First-principles data

Mg<sub>2</sub>Pd<sub>5</sub>Si (space group Pbam, #55) was studied in DFT-r2SCAN, where its Re ε<sub>r</sub> at 633 nm wavelength equals -12 and its imaginary part of the dielectric function at 633 nm equals 21.